Calculated properties

| Formula | Case | Theory | Remark | Isotropic ¹¹⁵In hyperfine coupling [MHz] | Principal ¹¹⁵In hyperfine value (smallest in size) [MHz] | Principal ¹¹⁵In hyperfine value (middle in size) [MHz] | Principal ¹¹⁵In hyperfine value (largest in size) [MHz] |
|---|---|---|---|---|---|---|---|
| low-density amorphous structure of InGaZnO4 at 5.53 grams per cubic centimetre | In atom (neighbours O at 2.05, 2.08, 2.11, 2.16 and 2.22 Å; nearest metal Ga at 3.00 Å; 5.55 Å from the defect) at an O vacancy (charge +1; the missing O was bonded to 2 In and 1 Ga; nearest metals In at 2.0 Å, In at 2.2 Å, Ga at 2.8 Å, Zn at 3.8 Å and Zn at 4.0 Å) | LAK on r2SCAN geometries | not checked against measurements; a learned potential made the glass; the isotropic part lacks core polarization; this form is never the stable one in HSE06 | 17.9 | 16.4 | 16.7 | 20.6 |